DFT results

Q: What does r2SCAN give for a Ga atom (bonded to 4 O; 3.33 Å from the defect) at interstitial H (charge -1; as H on metal; nearest metals In at 1.9 Å, In at 2.0 Å, Zn at 3.3 Å, Zn at 3.3 Å and Ga at 3.3 Å) in amorphous InGaZnO<sub>4</sub> (remark: not checked against measurements; a learned potential made the glass; usually not the lowest form at this charge; without the cell's charged background, about 0.2 eV higher per unit of positive charge; with the core hole its sign may differ)?
A: The initial-state Ga 1s binding-energy shift (relative to its element's mean in the defect-free film) is 0.03 eV and the initial-state Ga 1s binding-energy shift (relative to the same atom without the defect) is -0.02 eV.